First-principles data

Crystal & Case & Theory & Remark & Result \\
\hline
β-Si3N4 (0001) with surface densities of 6.0 F and 6.0 NH per square nanometre & recoil ejection of H from the surface, kick 25° from the outward normal at a random open azimuth to the H atom, which has 1 H-N bond to the surface and lies 0.45 Å below the highest atom, 1.50 nm² cell at 0 K, one trajectory after a recoil of 5.845 eV & r2SCAN molecular dynamics & - & spin moment inside the atomic spheres of the hydrogen at 2.02 fs 0.00 Bohr magnetons; spin moment inside the atomic spheres of the hydrogen at 5.49 fs 0.24 Bohr magnetons; spin moment inside the atomic spheres of the hydrogen at 42.12 fs 0.38 Bohr magnetons; spin moment inside the atomic spheres of the hydrogen at 49.06 fs 0.38 Bohr magnetons; spin moment inside the atomic spheres of the hydrogen at 54.45 fs 0.38 Bohr magnetons; spin moment inside the atomic spheres of the hydrogen at 60.73 fs 0.38 Bohr magnetons \\
trimethylsilylated amorphous SiO2 (2.1 OSiMe3 and 2.1 OH per nm²) & recoil ejection of H from the surface, H atom 3.80 Å below the topmost atom, with 1 H-O bond to the surface, 8.55 eV recoil along the outward surface normal, 1.45 nm² cell, 0 K, single trajectory & r2SCAN molecular dynamics & a learned potential made the glass & spin moment inside the atomic spheres of the hydrogen at 15.12 fs 0.20 Bohr magnetons; spin moment inside the atomic spheres of the hydrogen at 18.27 fs 0.29 Bohr magnetons; spin moment inside the atomic spheres of the hydrogen at 21.54 fs 0.36 Bohr magnetons; spin moment inside the atomic spheres of the hydrogen at 24.84 fs 0.38 Bohr magnetons; spin moment inside the atomic spheres of the hydrogen at 28.13 fs 0.38 Bohr magnetons; spin moment inside the atomic spheres of the hydrogen at 31.43 fs 0.38 Bohr magnetons \\